crystal & space group & case & theory & remark & average outward displacement of the defect's nearest neighbors [Å] & greatest distance moved by any host atom [Å] \\
\hline
Sr2Ag4SnGe3 & P-4m2 & neutral Ag vacancy (site 2 of 3), 30-atom cell & r2SCAN meta-GGA & - & -0.042 & 0.087 \\
H$_2$SSeY$_2$ & P$\bar{3}$m1 & neutral H vacancy defect, 54-atom simulation cell & HSE06 hybrid DFT & - & 0.041 & 0.041 \\
O$_3$PdRa$_2$ & Immm & neutral O vacancy defect (next to 1 Pd), 30-atom simulation cell & r2SCAN meta-GGA & - & -0.247 & 0.300 \\
LaPdGa5 & P4/mmm & neutral Pd vacancy, 28-atom cell & r2SCAN meta-GGA & - & -0.159 & 0.160 \\
P$_4$Ru$_6$Zr & P$\bar{6}$m2 & neutral Ru vacancy defect (11-fold site), 33-atom simulation cell & r2SCAN meta-GGA & - & -0.066 & 0.248 \\
Mo$_{10}$PSi$_5$ & C2 & neutral Mo vacancy defect (15-fold site), 32-atom simulation cell & r2SCAN meta-GGA & - & -0.030 & 0.151 \\
IrCoGa2 & Fm-3m & neutral Ir-on-Co antisite, 32-atom cell & r2SCAN meta-GGA & - & 0.044 & 0.044 \\
ordered Ag$_3$In$_{0.25}$Al$_{0.75}$ & P4/mmm & neutral Ag vacancy defect (site 4 of 5), 32-atom simulation cell & r2SCAN meta-GGA & - & -0.036 & 0.139 \\
Ti2Al & P63/mmc & neutral Ti vacancy (14-fold site), 36-atom cell & r2SCAN meta-GGA & - & -0.011 & 0.287 \\
Al$_3$IrRh$_2$ & P4/mmm & neutral Ir antisite on the Al site (next to 8 Rh), 24-atom simulation cell & r2SCAN meta-GGA & - & 0.051 & 0.055 \\
Nb$_5$Ta$_2$ & I4/mmm & neutral Ta vacancy defect, 35-atom simulation cell & r2SCAN meta-GGA & - & -0.148 & 0.160 \\
Co$_5$NiSe$_8$ & I$\bar{4}$m2 & neutral Se vacancy defect (next to 4 Co), 28-atom simulation cell & r2SCAN meta-GGA & doubtful & 0.057 & 0.118 \\
Cu$_4$ZnZr & F$\bar{4}$3m & neutral Cu antisite on the Zr site, 24-atom simulation cell & r2SCAN meta-GGA & - & -0.060 & 0.179 \\
As$_6$In$_7$Sb & P1 & neutral In vacancy defect (site 6 of 7), 28-atom simulation cell & r2SCAN meta-GGA & - & -0.389 & 0.519 \\
N$_6$TiVW$_4$ & Pm & neutral N vacancy defect (site 1 of 6), 24-atom simulation cell & r2SCAN meta-GGA & - & -0.012 & 0.031 \\
ordered Cs$_{0.5}$K$_{0.5}$ClF & I4mm & neutral Cs vacancy defect, 30-atom simulation cell & r2SCAN meta-GGA & - & 0.203 & 0.229 \\
Fe$_3$GaSn$_2$ & P6/mmm & neutral Ga vacancy defect, 36-atom simulation cell & r2SCAN meta-GGA & - & 0.007 & 0.018 \\
Au$_2$Nb & I4/mmm & neutral Nb antisite on the Au site, 27-atom simulation cell & r2SCAN meta-GGA & - & -0.015 & 0.058 \\
Pb$_4$SnTe$_5$ & Immm & neutral Pb vacancy defect (site 1 of 2), 30-atom simulation cell & r2SCAN meta-GGA & - & 0.003 & 0.133 \\
Al$_2$Cu$_2$PtRhTi$_2$ & P$\bar{4}$m2 & neutral Rh antisite on the Al site, 32-atom simulation cell & r2SCAN meta-GGA & - & 0.105 & 0.248 \\
Pb$_2$SrTe$_3$ & P$\bar{3}$m1 & neutral Te vacancy defect (next to 6 Pb), 24-atom simulation cell & HSE06 hybrid DFT & - & -0.099 & 0.536 \\
BrCl$_2$Rb & R$\bar{3}$m & neutral Rb vacancy defect, 48-atom simulation cell & r2SCAN meta-GGA & - & 0.041 & 0.083 \\
Cu2ZnSiSe2Te2 & Fmm2 & neutral Se vacancy, 32-atom cell & GGA-PBEsol & - & -0.753 & 1.150 \\
Al$_4$Co$_2$TaTi & Pmm2 & neutral Ta vacancy defect, 32-atom simulation cell & r2SCAN meta-GGA & - & -0.035 & 0.172 \\
LaPt$_5$Sb & P$\bar{1}$ & neutral La vacancy defect (20-fold site), 42-atom simulation cell & r2SCAN meta-GGA & - & -0.053 & 0.264 \\
ordered In$_{0.625}$Ga$_{0.375}$As & P3m1 & neutral Ga antisite on the In site (site 3 of 3), 32-atom simulation cell & r2SCAN meta-GGA & - & -0.122 & 0.144 \\
HfPd2P2 & P-3m1 & neutral Pd vacancy, 30-atom cell & r2SCAN meta-GGA & - & -0.096 & 0.119 \\
CaCl$_6$Li$_2$Pb & R3 & neutral Ca antisite on the Li site (site 2 of 2), 30-atom simulation cell & HSE06 hybrid DFT & - & 0.068 & 0.968 \\
CdCu$_2$S$_3$SeSn & Cm & neutral Se vacancy defect, 32-atom simulation cell & r2SCAN meta-GGA & - & 0.075 & 0.525 \\
RbK3Na2Bi2 & P3m1 & neutral K vacancy (next to 4 Bi, 1 K, 3 Na and 3 Rb), 32-atom cell & r2SCAN meta-GGA & - & -0.132 & 0.487 \\
ordered In$_{0.5}$Ga$_{0.5}$S$_{0.5}$Se$_{0.5}$ & C2/m & neutral Ga vacancy defect, 24-atom simulation cell & r2SCAN+D3(BJ) & - & 0.328 & 0.826 \\
AsTeU & P4/nmm & neutral U vacancy defect, 24-atom simulation cell & GGA-PBEsol & - & -0.040 & 0.096 \\